Calculated properties

1. hexagonal MnPtAl (P63/mmc): r2SCAN+DMFT at 600 K with a fixed double counting, paramagnetic, with an assumed rate for phonons S(600 K) from paramagnetic DMFT 18 uV/K
2. Ho3WO7 (C2221): derived from Berry phases for the Born charges (r2SCAN+U) maximum principal-axis Born charge Z* for W 7.20 e
3. Ag2HgSiSe4 (I-4): G0W0 with spin-orbit coupling calculated energy band gap 1.4 eV
4. orthorhombic Ti4GeN2 (Cmcm), (130) slab: DFT (PBEsol) vacuum work function 3.9 eV
5. tetragonal Ti4CrBi2 (I4/mcm), gap: HSE06: Meep, on r2SCAN+rVV10 mask-induced best-focus difference between two pitches 11.5 nm, image contrast of the mask's dense lines 92.5 %
6. orthorhombic LaTi2N2 (Immm): r2SCAN meta-GGA largest atomic magnetic moment 0.13 Bohr magnetons, μ_0M_s 0.00 T, Fermi-level spin polarization magnitude 0.00 %, ferromagnetic stabilization energy relative to the lowest competing magnetic order -8 meV per magnetic atom
7. orthorhombic Ca3Ag6In5 (Immm), (010) slab: r2SCAN meta-GGA E_surf 0.8 J m-2
8. cubic Fe3AlH (Pm-3m): r2SCAN, at 300 K with vibrations r2SCAN volume at room temperature including vibrational effects 10.33 Å³/atom
9. orthorhombic Sc3Ir2Cu (Cmmm): r2SCAN, from the optical spectrum intraband plasma frequency 5.13 eV
10. rhombohedral Sc2SbI2 (R-3m): r2SCAN+D4 G-modulus 15 GPa, tensile modulus 37 GPa
11. orthorhombic LiMg3Zn (Cmcm), (131) slab: r2SCAN meta-GGA E_surf 0.8 J m-2
12. GeMo2O8 (P2/c): r2SCAN meta-GGA B0 130 GPa
13. monoclinic RbLiZn3O4 (Cm): r2SCAN meta-GGA density ρ 5.16 g/cm^3, formation energy ΔEcp relative to the most competing phases 6 meV/atom, energy of cohesion 3.68 eV per atom
14. tetragonal Fe8Co (I4/mmm), (001) slab: r2SCAN meta-GGA vacuum work function 3.8 eV
15. monoclinic Mg2Ge3O8 (C2/m): r2SCAN meta-GGA density ρ 4.92 g/cm^3, formation energy ΔEcp relative to the most competing phases 94 meV/atom, energy of cohesion 5.04 eV per atom
16. rhombohedral ordered Ba0.5Sr0.5O (R-3m): r2SCAN with the gap of HSE06, with independent particles thin-film extinction coefficient (k) at λ = 193 nm 0.41, refractive index n of the film at 193 nm 2.18